Simulation summary

When an In atom (neighbours O at 2.08, 2.11, 2.21, 2.22, 2.26 and 2.58 Å; nearest metal Ga at 3.06 Å; 4.84 Å from the defect) at an O vacancy (charge +1; the missing O was bonded to 1 In, 1 Ga and 1 Zn; nearest metals In at 1.8 Å, Ga at 2.2 Å, Zn at 2.2 Å, Zn at 2.8 Å and Ga at 3.0 Å) in InGaZnO4 (amorphous, quench rate = 3 K/ps) is calculated with r2SCAN meta-GGA (remark: a learned potential made the glass; it may ionize in a larger cell; this form is never the stable one in HSE06), the s-like net spin within the atom's PAW radius is 0.003 electrons, the p contribution to the atom's net spin in its projector augmented-wave (PAW) sphere is 0.000 electrons and the local d spin magnetization in the PAW sphere is 0.000 electrons.